DFT results

Within r²SCAN-L, MgPdF$_6$ (Fm$\bar{3}$m, No. 225) is found to have a derivative of the ¹⁹F shielding constant σ with respect to volumetric strain of -1.47 ppm per % and a maximum ¹⁹F shielding span of 96 ppm.